Computed values

magnesium zinc manganese oxide Mg$_{20}$Zn$_{7}$Mn$_{8}$O$_{35}$ (R-3, #148), hydrogen in an interstitial position (H$_{\mathrm{i}}$) by DFT-r2SCAN -> interstitial hydrogen binding energy -2.32 eV, ΔV on adding one H atom 3.0 Å³, ΔM$_{tot}$ of the cell on adding one H atom 1 μB
ThSiO$_{4}$ (P2$_{1}$/c, #14), hydrogen in an interstitial position (H$_{\mathrm{i}}$) by DFT-r2SCAN -> interstitial hydrogen binding energy -2.63 eV, ΔV on adding one H atom 2.2 Å³, ΔM$_{tot}$ of the cell on adding one H atom 1 μB
chalcopyrite MgSiP$_{2}$, hydrogen in an interstitial position (H$_{\mathrm{i}}$) by DFT-r2SCAN -> interstitial hydrogen binding energy -1.68 eV, ΔV on adding one H atom 14.5 Å³, ΔM$_{tot}$ of the cell on adding one H atom 1 μB
LiPtAl$_{2}$ intermetallic (Fm-3m, #225), hydrogen in an interstitial position (H$_{\mathrm{i}}$) by DFT-r2SCAN -> interstitial hydrogen binding energy -0.93 eV, ΔV on adding one H atom 4.8 Å³, ΔM$_{tot}$ of the cell on adding one H atom 0.00 μB
zirconium tantalum carbide ZrTaC$_{2}$ (R-3m, #166), hydrogen in an interstitial position (H$_{\mathrm{i}}$) by DFT-r2SCAN -> interstitial hydrogen binding energy -1.45 eV, ΔV on adding one H atom 2.7 Å³, ΔM$_{tot}$ of the cell on adding one H atom 0.00 μB
LiSi2N3 (Cmc21), interstitial H by DFT (LDA) -> interstitial hydrogen binding energy -2.57 eV, ΔV on adding one H atom 2.1 Å³, ΔM$_{tot}$ of the cell on adding one H atom 1 μB
calcium niobium carbide Ca$_{5}$Nb$_{35}$C$_{39}$ (P4/m, #83), hydrogen in an interstitial position (H$_{\mathrm{i}}$) by DFT (LDA) -> interstitial hydrogen binding energy 1.69 eV, ΔV on adding one H atom 1.2 Å³, ΔM$_{tot}$ of the cell on adding one H atom 0.87 μB
Ti$_{12}$Co$_{13}$ZnAl$_{33}$ intermetallic (P4/mmm, #123), hydrogen in an interstitial position (H$_{\mathrm{i}}$) by DFT-r2SCAN -> interstitial hydrogen binding energy 1.10 eV, ΔV on adding one H atom -0.6 Å³, ΔM$_{tot}$ of the cell on adding one H atom 0.00 μB